Computed values

When a neutral O vacancy defect (Vac_O) (5-fold site) in MnLiKO₂ [C2/m] (supercell size: 30 atoms) is calculated with r2SCAN meta-GGA, the maximum spin magnetic moment on a single atom is 4.381 μB. When ScAgCdAl [F-43m] is calculated with DFT (PBEsol), the unit-cell edge length a is 6.643 angstrom, the ρ is 6.621 g/cm³, the mean NN distance is 2.877 angstrom and the min. internuclear distance is 2.877 angstrom.